Simulation summary

With LDA, we obtain for MgGeBr6 [R3] (remark: doubtful: it includes the strain energy of another functional's geometry) an E_f of -1.1 eV per atom.